First-principles data

Calculations on ZnPdO₂ (P4₂/mmc, no. 131) with r²SCAN, quasi-harmonic to first order yield an average Grüneisen parameter at 300 K (r2SCAN) of 0.66 and an isochoric temperature derivative of pressure at 300 K from r2SCAN of 1.75 MPa/K. With r²SCAN, quasi-harmonic to first order, we obtain for cadmium thioaluminate (Imma, no. 74) an average Grüneisen parameter at 300 K (r2SCAN) of 0.38 and an isochoric temperature derivative of pressure at 300 K from r2SCAN of 0.56 MPa/K. Calculations on MgAl₂Nb₄O₁₀ (Pnnm, no. 58) with r²SCAN, quasi-harmonic to first order yield an average Grüneisen parameter at 300 K (r2SCAN) of 0.85 and an isochoric temperature derivative of pressure at 300 K from r2SCAN of 2.24 MPa/K.